Calculated properties

Q: What does PBEsol give for FeV10 [C2/m, monoclinic]?
A: The lowest zone-centre optic mode frequency (negative when imaginary) is 169.8 cm-1.

Task: estimate the PET-OMat-S (machine-learned potential) result for PdNiRh4Ti2 [Cmmm, orthorhombic].
Answer: lowest zone-centre optic mode frequency (negative when imaginary) 108.6 cm-1

Task: estimate the MACE-MPA-0 (machine-learned potential) result for Si4SO7 [R3, rhombohedral].
Answer: lowest zone-centre optic mode frequency (negative when imaginary) -108.1 cm-1

Q: What does PBEsol give for Tl2La4O [I4/mmm, tetragonal]?
A: The lowest zone-centre optic mode frequency (negative when imaginary) is 45.35 cm-1.

Task: estimate the SevenNet-l3i5 (machine-learned potential) result for CuAgCl6 [R-3, rhombohedral] (remark: doubtful: it relaxed to a cell whose proportions differ from the given one's by over 8%).
Answer: lowest zone-centre optic mode frequency (negative when imaginary) -76.60 cm-1

Q: What does rVV10 give for C8H7Cl4N2O2 [P2_1/m, monoclinic] (at 4.5 GPa)?
A: The lowest zone-centre optic mode frequency (negative when imaginary) is 49.47 cm-1.

Task: estimate the EAM (force field) result for Au3Cu3Co2 [P2/m, monoclinic].
Answer: lowest zone-centre optic mode frequency (negative when imaginary) 42.89 cm-1

Task: estimate the SevenNet-l3i5+D3(BJ) (machine-learned potential) result for Al5Ga2P7 [R3m, rhombohedral].
Answer: lowest zone-centre optic mode frequency (negative when imaginary) 47.91 cm-1

Q: What does MACE-MPA-0 (machine-learned potential) give for Ba2ScBiNb2O9 [Cmmm]?
A: The lowest zone-centre optic mode frequency (negative when imaginary) is -153.8 cm-1.

Q: What does r2SCAN give for As2O2Te [I4/mmm, tetragonal]?
A: The lowest zone-centre optic mode frequency (negative when imaginary) is -260.0 cm-1.

Task: estimate the MACE-MPA-0 (machine-learned potential) result for ZnInCsSe2 [Cmme, orthorhombic].
Answer: lowest zone-centre optic mode frequency (negative when imaginary) -40.61 cm-1

Task: estimate the HSE06+D3(BJ) result for C13H12N2O2 [P-1, triclinic] (at 1 GPa) (remark: doubtful: the cell isn't fully relaxed).
Answer: lowest zone-centre optic mode frequency (negative when imaginary) 51.42 cm-1